{"compound": "InGaSSe₂", "space_group": "Cc", "system": "-1.5% (010) biaxial strain, out-of-plane dimension fixed", "method": "hybrid DFT (HSE06)", "calculated E_gap [eV]": 2.12}
{"compound": "W2Ru3Ag3", "space_group": "Amm2", "method": "DFT (PBEsol)", "formation energy per atom [eV/atom]": 0.41}
{"compound": "B₄NP₂As", "space_group": "Pm", "method": "mTASK", "reciprocal of the direction-averaged inverse hole effective mass [mₑ]": 0.277}
{"compound": "L12 Pt₃Sn", "space_group": "Pm-3m", "system": "(111) plane strained biaxially by +1%", "method": "DFT (LDA)", "electronic DOS in a window of about ±0.2 eV centered on the Fermi energy [states/eV per atom]": 0.307, "mean Fermi speed [10⁵ m/s]": 3.132, "strain-induced change in total energy [meV per atom]": 3.356, "mean in-plane stress (negative in compression) [GPa]": 3.263}
{"compound": "La3Zn2Sn2", "space_group": "Immm", "method": "rev-vdW-DF2", "remark": "doubtful: it includes the strain energy of another functional's geometry", "formation energy per atom [eV/atom]": -0.65}
{"compound": "intermetallic La₂NiZn", "space_group": "Amm2", "method": "PBEsol+DMFT", "largest screened d-shell local moment in the paramagnetic phase [Bohr magnetons]": 0.044, "maximum instantaneous local moment of a d shell [Bohr magnetons]": 1.010, "quasiparticle mass enhancement 1/Z": 1.057}
{"compound": "Sr₂OIBr", "space_group": "Ima2", "method": "SevenNet-l3i5+D3(BJ) (machine-learned potential)", "formation energy per atom [eV/atom]": -2.50}
{"compound": "Ni₃Ge (nickel germanide)", "space_group": "P6₃/mmc", "system": "+2.4% [1-100] uniaxial strain", "method": "PET-OMat-S (machine-learned potential)", "average volume per atom [A^3/atom]": 11.5}